{"compound": "Si(NH2)2(OH)-NHSiH3 cluster model of silicon nitride at the fourth transition state of its aqueous Si-N bond cleavage by OH⁻", "system": "6 further explicit waters, etchant at 1 mol/L, associative path; at this point: H transfer", "method": "B3LYP-D4/C-PCM", "distance between the central Si and the leaving N [Å]": 1.930, "imag. freq. (abs. value) [cm^-1]": 984}
{"compound": "Si(CH3)(OH)2-NHSiH3 cluster model of SiCN at the first transition state of silicon–nitrogen bond scission by H2F3⁻ in water", "system": "3 further explicit waters, etchant at 1 mol/L, associative path; at this point: Si-F forms", "method": "B3LYP-D4/C-PCM", "distance between the central Si and the leaving N [Å]": 1.855, "imag. freq. (abs. value) [cm^-1]": 146, "length of the forming Si–F bond [Å]": 2.246, "angle of the bond being formed to the leaving-group bond [degrees]": 79}